Computed values

Task: estimate the hybrid DFT (HSE06) result for an ultrathin sheet of indium monotelluride (parallel bilayer, Te-on-In stacking) (remark: doubtful).
Answer: electron affinity χ 3.8 eV

Q: What does DFT-PBE give for BiYO₂Cl₂ (P4mm, #99) (periodic 1/1 multilayer) (remark: doubtful: it includes the strain energy of another functional's geometry)?
A: The formation energy from the elements is -2.1 eV atom⁻¹.

Task: estimate the DFT (r2SCAN) result for Sn₂Cd₂SSe₂Te (Pmm2, #25) (periodic 4/4 multilayer).
Answer: formation energy from the elements -0.5 eV atom⁻¹

Task: estimate the PBE+D3(BJ) result for MoNbS₄ (P6̄m2, #187).
Answer: D_calc 4.898 g/cm^3, mean distance to the closest neighbouring atom 2.432 angstrom, lattice parameter a 3.223 angstrom, c-axis length 11.95 angstrom and average nearest-neighbor distance around S (CN = 3) 2.432 angstrom

Task: estimate the PBE+D3(BJ) result for strontium digermanide (P6/mmm, #191).
Answer: DOS near E_F (about ±0.4 eV) 0.435 states/eV per atom

Q: What does AM05 give for CdSnCs₂I₆ (P4/m, #83)?
A: The calculated energy band gap is 0.7 eV.

Q: What does DFT (LDA) give for W₂Mo₂S₄Se₃Te (Pm, #6) (periodic 2/2 multilayer)?
A: The electron band mass is 0.65 m0.

Q: What does DFT-PBEsol give for ordered GaSb₀.₅As₀.₅ (Pmn2₁, #31) (periodic 4/4 multilayer)?
A: The average nearest-neighbor distance around As (CN = 4) is 2.489 angstrom.

Task: estimate the DFT (r2SCAN) result for In₂Al₂P₂BiSb (Pm, #6) (periodic 1/1 multilayer).
Answer: calculated energy band gap 0.0 eV

Task: estimate the PBE+D4 result for an ultrathin sheet of ordered In₀.₅Ga₀.₅Te (remark: doubtful).
Answer: electron affinity χ 3.9 eV

Q: What does DFT (r2SCAN) give for BiPtDy (F4̄3m, #216)?
A: The magnetization M is 1.6 μB per atom.

Q: What does DFT (LDA) give for AlScCu₂O₄ (P3̄m1, #164) (periodic 1/1 multilayer)?
A: The electron band mass is 0.59 m0.